DFT results

At the MACE-MPA-0 (machine-learned potential) level, tetragonal InAl₄N₅ (No. 119) shows a wavenumber of the lowest-lying optical phonon at the Brillouin zone centre (negative if imaginary) of 121.6 1/cm.

According to PET-OMAD-S (machine-learned potential), Al7As2Sb5 (R3m) (+1% uniaxial strain along [11-20]) has a wavenumber of the lowest-lying optical phonon at the Brillouin zone centre (negative if imaginary) of 31.08 1/cm.

At the EAM (force field) level, tetragonal TaMo₄ (No. 87) (+2.4% biaxial strain parallel to (001)) shows a wavenumber of the lowest-lying optical phonon at the Brillouin zone centre (negative if imaginary) of 131.1 1/cm.

At the r2SCAN meta-GGA level, rhombohedral Al₅P₃Bi₂ (No. 160) shows a wavenumber of the lowest-lying optical phonon at the Brillouin zone centre (negative if imaginary) of 30.05 1/cm.

At the DFT (PBEsol) level, trigonal Ru₂NiAl₃ (No. 164) (2.5 GPa) shows a wavenumber of the lowest-lying optical phonon at the Brillouin zone centre (negative if imaginary) of 190.4 1/cm.

According to PET-OMAD-S (machine-learned potential), hexagonal HfB₂ (uniaxial strain ∥ [112̄0]: +3%) has a wavenumber of the lowest-lying optical phonon at the Brillouin zone centre (negative if imaginary) of 395.5 1/cm.

According to HSE06+D3(BJ), monoclinic PNO₂F₆ (No. 12) has a wavenumber of the lowest-lying optical phonon at the Brillouin zone centre (negative if imaginary) of 34.52 1/cm.

According to r2SCAN meta-GGA, tetragonal Li₂TlPO₄ (No. 121) has a wavenumber of the lowest-lying optical phonon at the Brillouin zone centre (negative if imaginary) of 52.91 1/cm, an ε_∞ (isotropic average) of 3.451, a n_∞ (orientational average) of 1.858 and a birefringence (n_e − n_o) of -0.019.

According to DFT (PBEsol), rhombohedral CsLi₂Sb (No. 166) has a wavenumber of the lowest-lying optical phonon at the Brillouin zone centre (negative if imaginary) of 33.80 1/cm.

According to PET-MAD-S 1.6 (machine-learned potential), rhombohedral InGa₂AlAs₄ (No. 160) has a wavenumber of the lowest-lying optical phonon at the Brillouin zone centre (negative if imaginary) of 44.15 1/cm.

According to HSE06 hybrid DFT, cubic Cr₃Si (No. 223) (-1.2% biaxial strain parallel to (001)) has a wavenumber of the lowest-lying optical phonon at the Brillouin zone centre (negative if imaginary) of 225.6 1/cm.

According to HSE06 hybrid DFT, cubic Cs₂NaCdF₆ (No. 225) (+2.4% biaxial strain parallel to (001)) has a wavenumber of the lowest-lying optical phonon at the Brillouin zone centre (negative if imaginary) of 63.93 1/cm.

At the BLYP level, wurtzite MgTe (uniaxial strain ∥ [112̄0]: -3%) shows a wavenumber of the lowest-lying optical phonon at the Brillouin zone centre (negative if imaginary) of 42.65 1/cm.

According to DFT (PBEsol), K3RbBeAs2 (R3m) has a wavenumber of the lowest-lying optical phonon at the Brillouin zone centre (negative if imaginary) of 39.81 1/cm.

At the DFT (PBEsol) level, tetragonal CsK₃Se₂ (No. 115) shows a wavenumber of the lowest-lying optical phonon at the Brillouin zone centre (negative if imaginary) of 52.48 1/cm, an ε_∞ (isotropic average) of 3.471, a directionally averaged lattice thermal conductivity κ_L at 300 K of 0.787 W/m-K, a κ_lat ⊥ c at 300 K of 0.863 W/m-K, a c-axis lattice thermal conductivity at 300 K of 0.635 W/m-K and an average lattice thermal conductivity of the isotopically pure crystal at 300 K of 0.788 W/m-K.

According to EAM (force field), 2H-Ag has a wavenumber of the lowest-lying optical phonon at the Brillouin zone centre (negative if imaginary) of 78.33 1/cm.

At the r2SCAN meta-GGA level, Al4AsSb3 (P-4m2) shows a wavenumber of the lowest-lying optical phonon at the Brillouin zone centre (negative if imaginary) of 63.34 1/cm, a directionally averaged lattice thermal conductivity κ_L at 300 K of 41.31 W/m-K, a κ_lat ⊥ c at 300 K of 44.71 W/m-K, a c-axis lattice thermal conductivity at 300 K of 34.51 W/m-K and an average lattice thermal conductivity of the isotopically pure crystal at 300 K of 42.69 W/m-K.

According to DFT (PBEsol), AlCdPt2In2 (P-4m2) has a wavenumber of the lowest-lying optical phonon at the Brillouin zone centre (negative if imaginary) of 69.79 1/cm.

Measurements on GaN (P63mc) find a thermal conductivity of 2 W/(cm K) (single crystal, 1e+18 carriers per cm³, in the basal plane, 298 K, n-type, laser flash). Measurements on unstrained GaN (wurtzite, P63mc) find a thermal conductivity of 2.2 W/(cm K) (300 K) and a thermal conductivity of 225 W/(m K) (along c, low defect density, natural isotopes). According to DFT (PBEsol), GaN (shear strain of +2.25% between the [112̄0] and [11̄00] directions) has a wavenumber of the lowest-lying optical phonon at the Brillouin zone centre (negative if imaginary) of 135.2 1/cm, a directionally averaged lattice thermal conductivity κ_L at 300 K of 216.3 W/m-K, a κ_lat ⊥ c at 300 K of 220.0 W/m-K, a c-axis lattice thermal conductivity at 300 K of 208.9 W/m-K and an average lattice thermal conductivity of the isotopically pure crystal at 300 K of 295.5 W/m-K.

According to r2SCAN meta-GGA, In5As2Sb3 (R3m) (+1.5% biaxial strain in the (11-20) plane, other dimensions held) has a wavenumber of the lowest-lying optical phonon at the Brillouin zone centre (negative if imaginary) of 27.45 1/cm.

At the WC level, Ba2OsH6 (Fm-3m) shows a wavenumber of the lowest-lying optical phonon at the Brillouin zone centre (negative if imaginary) of 100.7 1/cm.

According to rVV10, trigonal Zr₃Se₄Te₂ (No. 164) (at the lattice parameters of Sn₃Se₄Te₂) has a wavenumber of the lowest-lying optical phonon at the Brillouin zone centre (negative if imaginary) of 21.91 1/cm.

According to r2SCAN meta-GGA, cubic CrGe (No. 198) has a wavenumber of the lowest-lying optical phonon at the Brillouin zone centre (negative if imaginary) of 119.6 1/cm.

At the PET-MAD-S 1.6 (machine-learned potential) level, hexagonal Sc₂N (No. 186) (+1.2% biaxial strain parallel to (112̄0)) shows a wavenumber of the lowest-lying optical phonon at the Brillouin zone centre (negative if imaginary) of 61.07 1/cm.